Formula & System & Method & Remark & ¹¹⁵In NQCC (C_Q) [MHz] \\
\hline
non-crystalline InGaZnO$_4$ & In atom (bonded to 5 O; 3.50 Å from the defect) at an O vacancy holding two H (charge 0; as two H on metals; the missing O was bonded to 1 In, 1 Ga and 1 Zn; nearest metals Ga at 1.8 Å, Zn at 2.2 Å, In at 2.3 Å, Zn at 2.8 Å and Ga at 3.6 Å) & LAK on r2SCAN geometries & such values missed their lab check, which had only other elements; a learned potential made the glass; includes a lasting rearrangement of the glass & 210 \\